formula	space group	case	method	remark	²⁹Si isotropic hyperfine coupling constant [MHz]	silicon-29 dipolar hyperfine coupling constant (A∥ − A_iso)/2 [MHz]
4H-carborundum	-	defect pair of Sc on the Si site and vanadium on the Si site, 4H polytype, charge -1, spin 1/2, on the quasi-cubic site of Si and the quasi-cubic site of Si, about C1 symmetry, nucleus: Si with 4 C at 1.83 to 1.90 Å, 3.15 Å from the atom with the most spin	PBEsol on HSE06 geometries	the isotropic part lacks core polarization	-40.9	-1.47
low quartz (silicon(IV) oxide)	-	Ga–Ge complex (Ga_{Si}–Ge_{Si}), charge +1, spin 1, about C1 symmetry, nucleus: Si with 4 O at 1.58 to 1.70 Å, 3.57 Å from the atom with the most spin	DD-PBE0 on HSE06 geometries	the isotropic part lacks core polarization	15.5	0.45
diamond cubic Si	Fd-3m	Te on Si's site next to a vacancy of Si, charge 0, spin 1, about C3v symmetry, nucleus: Si with 4 Si at 2.36 to 2.37 Å, 3.97 Å from the atom with the most spin, mean of 6 alike	DD-PBE0 on HSE06 geometries	the ground state is unsure; the isotropic part lacks core polarization	-10.4	-2.08